First-principles data

When C6H18Cl4N2Pd in P-1 is calculated with HSE06, the computed band gap is 2.84 eV. We ran HSE06 on YScN2 in P4/mmm and found that its computed band gap is 0.99 eV. When La2RhCu3As4 in P-4m2 is calculated with HSE06, the computed band gap is 0.00 eV. When C15H10Br2N2O2 in P-1 is calculated with r2SCAN+rVV10, the computed band gap is 2.10 eV. When Sm2UN4 in Pbam is calculated with r2SCAN (remark: 4f levels left out), the computed band gap is 1.30 eV. When RbTlIn2Br4 in P2/m is calculated with HSE06, the computed band gap is 2.50 eV. When BaSrMgBi2 in Cmc21 is calculated with HSE06, the computed band gap is 0.83 eV. We ran HSE06 on HfSe2Cl12 in Fdd2 and found that its computed band gap is 4.09 eV. We ran r2SCAN on TiCr2Si6 in C222 and found that its computed band gap is 0.00 eV. We ran HSE06 on Eu2UF8 in I4/mmm and found that its computed band gap is 0.12 eV. When Nd2CuGe2O8 in Cm is calculated with HSE06 (remark: 4f levels left out), the computed band gap is 3.96 eV. We ran HSE06 on Na2CaFeCl6 in P1 and found that its computed band gap is 3.98 eV. We ran HSE06 on Na3PaNp2Te6 in C2/m and found that its computed band gap is 0.00 eV. We ran HSE06 on Co2Ta9Se6 in P-62m and found that its computed band gap is 0.00 eV. We ran GW (G₀W₀@r2SCAN) on Ba5P4 in Cmce and found that its computed band gap is 1.67 eV. When C42H24N4 in P-1 is calculated with HSE06, the computed band gap is 0.85 eV. When CsRbKH3 in P21/m is calculated with r2SCAN+rVV10, the computed band gap is 3.14 eV. We ran HSE06 on BaPdPt2Si2 in P-3m1 and found that its computed band gap is 0.00 eV. We ran HSE06 on KCuCrSe3 in P21/m and found that its computed band gap is 0.00 eV. We ran HSE06 on LiAgInF5 in C2/c and found that its computed band gap is 4.10 eV. We ran GW (G₀W₀@r2SCAN) on Bi2AsS2 in C2/m and found that its computed band gap is 0.76 eV. We ran HSE06 on Ge2OF5 in C2/m and found that its computed band gap is 5.18 eV. We ran HSE06 on BaMgMoF7 in P21/c and found that its computed band gap is 4.60 eV. When Hf3Pt12Ga in P4/mmm is calculated with r2SCAN, the computed band gap is 0.00 eV. When La5Si2P2 in Cmce is calculated with r2SCAN+rVV10, the computed band gap is 0.00 eV. When La3EuO4Cl4 in Pmm2 is calculated with HSE06, the computed band gap is 2.72 eV. When Ca2NbN3 in C2/c is calculated with HSE06, the computed band gap is 1.85 eV. When Cs5NbS4Br2 in Amm2 is calculated with r2SCAN+rVV10, the computed band gap is 2.98 eV. When CaAl2SiO6 in P1 is calculated with r2SCAN, the computed band gap is 5.59 eV. When NaHBrCl in Cm is calculated with r2SCAN+rVV10, the computed band gap is 5.24 eV. We ran HSE06 on SrSc4O6 in Cmcm and found that its computed band gap is 0.00 eV. We ran HSE06 on NaCu2HfCl8 in P-1 and found that its computed band gap is 1.02 eV.